Task: estimate the r2SCAN+rVV10 with HSE06 band edges result for trirutile MgSb2O6(001) grown on cubic Si(111).
Answer: valence band offset (film relative to the substrate) -2.92 eV and conduction band offset (film relative to the substrate) -0.760 eV

Task: estimate the r2SCAN+rVV10 with HSE06 band edges result for brownmillerite Ba2In2O5(100) grown on cubic BaSnO3(100).
Answer: valence band offset (film relative to the substrate) 2.19 eV and conduction band offset (film relative to the substrate) 1.78 eV

Q: What does r2SCAN+rVV10 with HSE06 band edges give for Pnma Sb2S3(100) on F-43m CdTe(110)?
A: The valence band offset (film relative to the substrate) is -0.475 eV and the conduction band offset (film relative to the substrate) is 0.0188 eV.

Task: estimate the r2SCAN+rVV10 with HSE06 band edges result for rhombohedral GaF3(01-12) grown on HfO2(001) (Pbca), fit 3.
Answer: valence band offset (film relative to the substrate) -2.50 eV and conduction band offset (film relative to the substrate) -0.744 eV

Q: What does r2SCAN+rVV10 with HSE06 band edges give for Pmmm KAuO2(001) on P63/mmc MoS2(0001)?
A: The valence band offset (film relative to the substrate) is 0.271 eV and the conduction band offset (film relative to the substrate) is 1.72 eV.

Task: estimate the r2SCAN+rVV10 with HSE06 band edges result for tetragonal Ba2ZrO4(001) grown on InSe(0001) (P63/mmc).
Answer: valence band offset (film relative to the substrate) 0.491 eV and conduction band offset (film relative to the substrate) 3.98 eV

Q: What does r2SCAN+rVV10 with HSE06 band edges give for cubic Si(100) grown on β-BeO2H2(011)?
A: The valence band offset (film relative to the substrate) is 4.45 eV and the conduction band offset (film relative to the substrate) is -2.04 eV.

Q: What does r2SCAN+rVV10 with HSE06 band edges give for cubic NaCl(100) grown on tetragonal Sr2TiO4(001)?
A: The valence band offset (film relative to the substrate) is -1.38 eV and the conduction band offset (film relative to the substrate) is 1.77 eV.

Q: What does r2SCAN+rVV10 with HSE06 band edges give for I4/mmm Li2CN2(101) on F-43m GaAs(110)?
A: The valence band offset (film relative to the substrate) is -1.18 eV and the conduction band offset (film relative to the substrate) is 2.44 eV.

Task: estimate the r2SCAN+rVV10 with HSE06 band edges result for rhombohedral Ba3Nb2O8(0001) grown on trigonal La2O2Se(0001), fit 2.
Answer: valence band offset (film relative to the substrate) -2.79 eV and conduction band offset (film relative to the substrate) 0.135 eV

Task: estimate the r2SCAN+rVV10 with HSE06 band edges result for hexagonal Ba4Ta2O9(0001) grown on tetragonal CuInS2(101).
Answer: valence band offset (film relative to the substrate) -0.989 eV and conduction band offset (film relative to the substrate) 3.42 eV

Q: What does r2SCAN+rVV10 with HSE06 band edges give for orthorhombic Ag2SeO4(011) grown on cubic PtP2(110)?
A: The valence band offset (film relative to the substrate) is -1.02 eV and the conduction band offset (film relative to the substrate) is -0.747 eV.